Within DFT (r2SCAN), interstitially incorporated O close to where the SiO2 film meets the 4H-SiC(1-100) substrate (interface 2, site 5.5 Å inside 4H-SiC, bonding (1C, 1Si) at 0 and 4Si at -2) (remark: one site in one model; shallow levels aren't counted; its depth differs with its charge) is found to have a q(EF = E_VBM), 4H-SiC of 0.00 e and a stable defect charge in the n-type limit (EF = E_CBM) of 4H-SiC of -2 e.